NaSrCu (space group Cmcm, No. 63) | HSE | Heyd–Scuseria–Ernzerhof (HSE06) bulk modulus B: 15 GPa | shear modulus calculated with the HSE06 hybrid functional: 9 GPa | modulus of elasticity (HSE06): 22 GPa
nickel orthosilicate spinel | HSE | Heyd–Scuseria–Ernzerhof (HSE06) bulk modulus B: 223 GPa | shear modulus calculated with the HSE06 hybrid functional: 109 GPa | modulus of elasticity (HSE06): 282 GPa [lab value: bulk modulus 223 GPa (γ, spinel, powder, isothermal, assumed K' = 4.0, hydrostatic X-ray compression), shear modulus 106 GPa (spinel, single crystal, 298 K)]
SrO3 (space group Aea2) | HSE | Heyd–Scuseria–Ernzerhof (HSE06) bulk modulus B: 64 GPa | shear modulus calculated with the HSE06 hybrid functional: 19 GPa | modulus of elasticity (HSE06): 52 GPa